Simulation summary

A La–Ge defect pair (La_Al–Ge_Al) in alpha-Al2O3 in R-3c, #167 (charge +2, spin 1/2, about C1 symmetry, nucleus: Ge with 6 O at 1.87 to 1.94 Å, part of the defect, 5.34 Å from the atom with the most spin) was studied in HSE06 hybrid DFT, where its ⁷³Ge quadrupolar coupling constant equals -5.06 MHz, its η equals 0.35 and its spin density integrated over the atom's Voronoi cell equals 0.000 electrons.
Within r2SCAN on HSE06 geometries, a Si–Ge defect pair (Si_N–Ge_Si) in β-N4Si3 (charge +2, spin 1/2, on the N site with 3 Si at a mean 1.74 Å, about Cs symmetry, nucleus: Ge with 5 N at 2.50 to 2.87 Å and 3 Si at 2.50 to 2.83 Å, part of the defect and with the most spin) is found to have a ⁷³Ge quadrupolar coupling constant of -96.2 MHz and a spin density integrated over the atom's Voronoi cell of 0.283 electrons.
Ru at the Ge position in argutite (GeO2) (charge 0, spin 1, about D2h symmetry, nucleus: Ge with 6 O at 1.88 to 1.91 Å, 3.44 Å from the atom with the most spin, mean of 4 alike) was studied in DD-PBE0 on HSE06 geometries, where its ⁷³Ge quadrupolar coupling constant equals 15.7 MHz and its spin density integrated over the atom's Voronoi cell equals -0.001 electrons.
Within PBEsol on HSE06 geometries, a vacancy–Ge defect pair (V_N–Ge_Al) in w-AlN (charge +1, spin 1/2, about Cs symmetry, nucleus: Ge with 3 N at 1.93 Å, part of the defect and with the most spin) is found to have a ⁷³Ge quadrupolar coupling constant of 30.5 MHz and a spin density integrated over the atom's Voronoi cell of 0.214 electrons.
Within PBEsol on HSE06 geometries, a Si–Ge defect pair (Si_Y–Ge_Y) in bixbyite O3Y2 (charge +1, spin 1/2, on the Y site with 6 O at a mean 2.28 Å and the Y site with 6 O at a mean 2.28 Å, about C1 symmetry, nucleus: Ge with 3 O at 1.82 to 1.89 Å, part of the defect and with the most spin) (remark: this charge is never the stable one; the sign means little, as η is near 1) is found to have a ⁷³Ge quadrupolar coupling constant of 17.1 MHz.
Fe on Ga's site next to Ge on Ga's site in beta-Ga2O3 in C2/m (charge +1, spin 5/2, on the Ga site with 4 O at a mean 1.84 Å and the Ga site with 6 O at a mean 2.00 Å, about C1 symmetry, nucleus: Ge with 4 O at 1.75 to 1.77 Å, part of the defect, 3.51 Å from the atom with the most spin) was studied in DD-PBE0 on HSE06 geometries (remark: the sign means little, as η is near 1), where its ⁷³Ge quadrupolar coupling constant equals 19.4 MHz.
Within DD-PBE0 on HSE06 geometries, a Ge–C defect pair (Ge_Zr–C_O) in m-O2Zr (charge -1, spin 1/2, on the O site with 4 Zr at a mean 2.21 Å, about C1 symmetry, nucleus: Ge with 3 O at 1.81 to 1.87 Å and 1 C at 1.91 Å, part of the defect, 1.91 Å from the atom with the most spin) (remark: this charge is never the stable one) is found to have a ⁷³Ge quadrupolar coupling constant of 78.6 MHz and a spin density integrated over the atom's Voronoi cell of -0.003 electrons.
An O–Ge defect pair (O_i–Ge_La) in hexagonal La2O3 (charge +2, spin 1/2, about C1 symmetry, nucleus: Ge with 4 O at 1.76 to 1.81 Å, part of the defect, 2.79 Å from the atom with the most spin) was studied in DD-PBE0 on HSE06 geometries, where its ⁷³Ge quadrupolar coupling constant equals -38.0 MHz and its spin density integrated over the atom's Voronoi cell equals -0.001 electrons.